{"formula": "WGaBr₆", "sg": "F4̄3m, #216", "xc": "hybrid DFT (HSE06)", "N(E) within ~0.2 eV of E_F [states/eV per atom]": 0.900}
{"formula": "LaAu₃Al₂", "sg": "P6/mmm, #191", "xc": "HSE12s", "N(E) within ~0.2 eV of E_F [states/eV per atom]": 0.376}
{"formula": "CrB-type ScSi", "sg": "Cmcm, #63", "case": "at a pressure of 8 GPa", "xc": "hybrid DFT (HSE06)", "N(E) within ~0.2 eV of E_F [states/eV per atom]": 0.357, "average Fermi velocity [10⁵ m/s]": 6.408}
{"formula": "Cr2SnC", "sg": "R3m", "xc": "DFT (PBEsol)", "N(E) within ~0.2 eV of E_F [states/eV per atom]": 0.881, "average Fermi velocity [10⁵ m/s]": 2.406, "spin polarization P close to the Fermi level [%]": 6.52, "arithmetic mean of the Voigt and Reuss shear moduli [GPa]": 57.89, "Young's modulus (Voigt–Reuss–Hill average) [GPa]": 153.5, "C11 [GPa]": 210.0}
{"formula": "TiPdAu₆", "sg": "C2/m, #12", "xc": "MGGAC", "N(E) within ~0.2 eV of E_F [states/eV per atom]": 0.553}
{"formula": "Mo₂TaNbAs₆", "sg": "Cm, #8", "case": "at a pressure of 12 GPa", "xc": "DFT (PBEsol)", "N(E) within ~0.2 eV of E_F [states/eV per atom]": 0.391}
{"formula": "ZnTiGa₂", "sg": "P4/mmm, #123", "xc": "hybrid DFT (HSE06)", "N(E) within ~0.2 eV of E_F [states/eV per atom]": 0.215, "average Fermi velocity [10⁵ m/s]": 8.786, "arithmetic mean of the Voigt and Reuss shear moduli [GPa]": 75.35, "Young's modulus (Voigt–Reuss–Hill average) [GPa]": 185.3, "C11 [GPa]": 220.3, "C12 [GPa]": 58.59}
{"formula": "Ba₂Rh₂Zn", "sg": "R3̄m, #166", "case": "under biaxial strain of +1.6% in the (101̄0) plane, other dimensions fixed", "xc": "vdW-DF-C09", "N(E) within ~0.2 eV of E_F [states/eV per atom]": 0.952}
{"formula": "SrCuSe₂", "sg": "Cmcm, #63", "case": "fixed SrCuS₂ cell", "xc": "DFT (PBEsol)", "N(E) within ~0.2 eV of E_F [states/eV per atom]": 0.129}
{"formula": "RhNiAl", "sg": "Fmmm, #69", "xc": "DFT (r2SCAN)", "N(E) within ~0.2 eV of E_F [states/eV per atom]": 0.616}
{"formula": "In₂SnS", "sg": "Pmn2₁, #31", "case": "fixed In₂SnSe cell", "xc": "DFT (r2SCAN)", "N(E) within ~0.2 eV of E_F [states/eV per atom]": 0.130}
{"formula": "Fe2PtNiN", "sg": "P4/mmm", "case": "at 15 GPa", "xc": "rVV10", "N(E) within ~0.2 eV of E_F [states/eV per atom]": 0.826, "spin polarization P close to the Fermi level [%]": -58.29, "largest on-site spin moment [μ_B]": 2.383, "E_MAE (easy axis > 0) [meV atom⁻¹]": 0.316, "MCA energy density (+ easy axis, − easy plane) [MJ/m³]": 4.648, "local orbital moment on the most magnetic species [μ_B]": 0.039}
{"formula": "FePdNi", "sg": "I4mm, #107", "xc": "DFT (PBEsol)", "N(E) within ~0.2 eV of E_F [states/eV per atom]": 0.763, "average Fermi velocity [10⁵ m/s]": 3.980, "spin polarization P close to the Fermi level [%]": -55.08, "arithmetic mean of the Voigt and Reuss shear moduli [GPa]": 86.53, "Young's modulus (Voigt–Reuss–Hill average) [GPa]": 227.7, "largest on-site spin moment [μ_B]": 2.821}
{"formula": "TiFe₄Ir", "sg": "F4̄3m, #216", "case": "+2.4% [001] uniaxial strain, lateral dimensions fixed", "xc": "DFT (PBEsol)", "N(E) within ~0.2 eV of E_F [states/eV per atom]": 1.223, "spin polarization P close to the Fermi level [%]": -19.69, "largest on-site spin moment [μ_B]": 1.773, "E_MAE (easy axis > 0) [meV atom⁻¹]": -0.043, "MCA energy density (+ easy axis, − easy plane) [MJ/m³]": -0.562, "local orbital moment on the most magnetic species [μ_B]": 0.088}
{"formula": "La₂Pd₂Au₃", "sg": "C2/m, #12", "xc": "DFT (PBEsol)", "N(E) within ~0.2 eV of E_F [states/eV per atom]": 0.440}
{"formula": "Ti₃Sn", "sg": "Pm3̄m, #221", "case": "+1.2% isotropic strain within the (110) plane", "xc": "WC", "N(E) within ~0.2 eV of E_F [states/eV per atom]": 1.514, "average Fermi velocity [10⁵ m/s]": 1.800}